{"formula": "hexagonal ordered MoS0.5Te1.5", "sg": "P-6m2, no. 187", "case": "V(Mo) (q = 0) (site 2 of 3), 36 atoms per supercell", "xc": "r²SCAN+rVV10", "remark": "doubtful", "total magnetization of the cell [μB]": 0.429, "largest single-site spin moment (m_max) [μB]": 0.046}
{"formula": "Ba2Ti6O13", "sg": "C2/m", "case": "La substituting for Ti (site 3 of 3), 1 in 12", "xc": "r²SCAN", "density of states within about 0.4 eV of the Fermi energy [states/eV per atom]": 0.272}
{"formula": "SrPd2SiAs", "sg": "I4mm", "xc": "r²SCAN", "cell length a [Å]": 4.320, "lattice parameter c [Å]": 10.18}
{"formula": "Cu7GaSi2", "sg": "I4/mmm", "case": "(100) surface, 4.0 Å film", "xc": "BEEF-vdW", "remark": "doubtful: it includes the strain energy of another functional's geometry", "surface energy per unit area [J m-2]": 0.98}
{"formula": "(10-10) hexagonal CaY2Cu6 surface", "sg": "P6/mmm, no. 191", "case": "12.5 Å thick film", "xc": "r²SCAN+SOC", "remark": "doubtful: it includes the strain energy of another functional's geometry", "surface energy per unit area [J m-2]": 1.40}
{"formula": "trigonal Cd2ZnSe3", "sg": "P3m1, no. 156", "xc": "r²SCAN", "atomic volume [A^3/atom]": 26.7}
{"formula": "(10-10) trigonal Zr3RuRh2 surface", "sg": "P-3m1, no. 164", "case": "11.9 Å thick film", "xc": "r²SCAN", "surface energy per unit area [J m-2]": 1.78}
{"formula": "scheelite-type YVO4", "sg": "I41/a", "case": "Ti substituting for V, 1 in 4", "experiment": "undoped YVO4 (I41/amd): band gap 3.8 eV", "xc": "B3LYP", "remark": "doubtful: the run may have ended in a false, metastable or unconverged electronic or spin state", "computed largest energy gap near the Fermi level [eV]": 3.803, "computed electronic gap between occupied and empty levels [eV]": 0.000, "total magnetization of the cell [μB]": 0.250, "largest single-site spin moment (m_max) [μB]": 0.046}
{"formula": "tetragonal RuRhNi2Al4", "sg": "P4/mmm, no. 123", "case": "Ag(Ru), 1-in-4 replacement", "xc": "optB86b-vdW", "remark": "doubtful: it includes the strain energy of another functional's geometry", "energy of substitution [eV]": 1.68}
{"formula": "Mg4Pd5Au", "sg": "P4/mmm", "case": "(110) surface, 4.5 Å film", "xc": "HSE03", "work function [eV]": 4.16}
{"formula": "cubic Ge5Sb3", "sg": "Pm-3m, no. 221", "xc": "PBEsol", "highest phonon frequency at q = 0 for the cell used in the calculation [cm-1]": 159.1}
{"formula": "monoclinic ordered WS1.75Te0.25", "sg": "Pm, no. 6", "case": "I(S) (site 6 of 7), 1-in-28 replacement", "xc": "BEEF-vdW", "remark": "doubtful: it includes the strain energy of another functional's geometry", "energy of substitution [eV]": 2.56}